- Al3B4N6P in Imm2, #44, C-on-N substitution (C_N) (site 4 of 6), 8.33% C doping: PBE lattice parameter along the a axis 2.787 Å, b-axis lattice constant 2.932 Å, c lattice constant 30.07 Å, mean distance between the dopant and its 4 nearest neighbours 1.656 Å, volumetric strain based on volume per atom 2.022 %
- W5Mo2 in C2/m: PBE lattice parameter along the a axis 9.527 Å, b-axis lattice constant 4.487 Å, c lattice constant 5.272 Å, volumetric mass density 16.46 g/cm3, average distance from each atom to its closest neighbor 2.747 Å, conventional unit-cell parameter β 95.77 °
- TiNbAl6 in Cmmm: PBE lattice parameter along the a axis 5.440 Å, b-axis lattice constant 8.644 Å, c lattice constant 5.440 Å
- CNb, (001) slab, roughly 11 angstroms thick: PBE lattice parameter along the a axis 3.170 Å, average distance from each atom to its closest neighbor 2.179 Å, separation of the outermost nuclei along the surface normal 9.041 Å